InGaZnO4 in non-crystalline form, reaction In-O + H2O → In-OH + H-O of one molecule with one In-O bond, site: one bond selected for low TS energy, length: 2.13 Å, attacked In neighbours: 5 O, leaving O neighbours: 1 Ga + 2 In, angles to the bond at O: 94°, 120° by r2SCAN+rVV10 (remark: a learned potential made the glass; the attacked bond doesn't fully break) => calculated gap of the cell at Γ (at the transition state) 1.46 eV, calculated gap of the cell at Γ (in the product) 1.48 eV